Calculated properties

Bi5Sb3S12 in Pm
functional: DFT-r2SCAN
mean distance from the S site to its first shell of neighbours: 2.773 Å